Computed values

Task: estimate the HSE06 on r²SCAN geometries result for a Ga atom (bonded to 4 O; 3.29 Å from the defect) at interstitial H (charge -1; as H on metal; nearest metals Ga at 1.6 Å, Zn at 2.4 Å, Ga at 3.3 Å, Zn at 3.4 Å and Zn at 3.5 Å) in a-InGaZnO<sub>4</sub> (low density, 4.75 g/cc) (remark: such values missed their lab check; a learned potential made the glass; usually not the lowest form at this charge).
Answer: ⁷¹Ga quadrupole coupling constant (C_Q) -19.0 MHz

Q: What does rev-vdW-DF2//r²SCAN+rVV10 give for acetic acid adsorbed on OH-terminated amorphous SiO<sub>2</sub> (4.1 OH nm⁻²) (1.45 nm² periodic slab model) (remark: not checked against measurements; one patch of a glass that a learned potential made; the slab has a lower form)?
A: The ΔE<sub>ads</sub> for the molecularly adsorbed state (negative = stable) is -1.05 eV.